Formula  Space group  Case  Method  Remark  Energy relative to the Pmm2 order with 57% unlike pairs [meV/atom]
ordered Mg0.75Zn0.25Se0.25S0.5Te0.25  Pmm2, #25  Pmm2-type order, 29% pairs of dissimilar atoms  MS-PBEl  doubtful: it includes the strain energy of another functional's geometry  -3.367